Computed values

Task: estimate the DFT-PBEsol result for In4Al4NAs7 in R3m, No. 160 (external pressure of 1 GPa).
Answer: volume per atom 23.3 A^3/atom

Q: What does SG4 give for Sn3Si4C3 in Cm, No. 8?
A: The volume per atom is 16.1 A^3/atom.